Simulation summary

At the RPBE ΔSCF on r²SCAN+rVV10 geometries level, a surface Ni atom (bonded to 4 Si, and to O of the adsorbate; 0.1 Å above the adsorbate-free surface's top heavy atom) beside intact adsorbed CF3COOH on bare NiSi(010), in the setting Pnma, whose b is the shortest axis (coverage 0.89 per nm²) (remark: its lab check passed, but had no case like this; the thin slab distorts; the surface is metastable, as it has a lower form; its calibration, in a metal, may not carry over; at best metastable, as a reacted form is lower) shows a core-level Ni 2p3/2 binding energy (from the Fermi level, calibrated to one measured line) of 852.73 eV.
According to RPBE ΔSCF on r²SCAN+rVV10 geometries, a surface Ni atom (bonded to 6 Al and 4 Ni, and to In of the adsorbate; 0.2 Å below the adsorbate-free surface's top heavy atom; one of 2 alike) beside reacted InMe3 (split into C2H6In (on Al and Ni) and CH3 (on Al and Ni)) on pristine NiAl(110) (surface coverage 1.08 nm⁻²) (remark: its lab check passed, but had no case like this; other products may be lower) has a core-level Ni 2p3/2 binding energy (from the Fermi level, calibrated to one measured line) of 852.78 eV and a core-level Ni 2p3/2 binding-energy shift (relative to the substrate's own line) of -0.10 eV.